Computed values

According to r2SCAN+U, orthorhombic Li2CoSi4O10 (P2_12_12_1, No. 19) has a calculated E_gap of 3.9 eV.

At the r2SCAN level, orthorhombic BaRh3Si2 (Imma, No. 74) shows a mean atomic volume of 17 Å³/atom.

According to r2SCAN, monoclinic SrV2O6 (C2/m, No. 12) has a heat of formation of -2.8 eV/atom.

According to r2SCAN, monoclinic Ca2RhIrO6 (C2/m, No. 12) has a saturation magnetic polarisation J_s of 0.00 T, an absolute spin polarisation at the Fermi level of 0.00 % and an energy of the lowest non-ferromagnetic order relative to the ferromagnetic state of -24 meV per magnetic atom.

At the a learned potential, on slabs that it relaxed and DFT didn't level, monoclinic SrPt5Si12 (C2/m, No. 12) shows a weighted surface energy ⟨γ⟩ from the Wulff construction (slabs optimised with an ML potential, not with DFT) of 1.49 J/m^2, a surface area share of the dominant form in the equilibrium morphology (slabs relaxed by ML potential, not DFT) of 15 %, a flatness of the Wulff polyhedron based on surface slabs relaxed only with a machine-learned force field of 1.17, a Wulff shape elongation (MLIP-relaxed slabs, no DFT relaxation) of 1.03 and a sphericity of the equilibrium crystal shape from slabs relaxed with a machine-learning potential rather than DFT of 0.97.

According to RPBE, the (11-20) surface of VAl5 (P6322) has an oxygen adsorption energy calculated with the RPBE functional of -1.745 eV.

According to r2SCAN, hexagonal Tb3Au2In3 (P-62m, No. 189) has a compression modulus of 79 GPa.

At the HSE06 level, tetragonal Zn2BeSe3 (I-4m2, No. 119) shows a calculated E_g (direct) of 3.13 eV and a calculated band gap with SOC of 2.99 eV.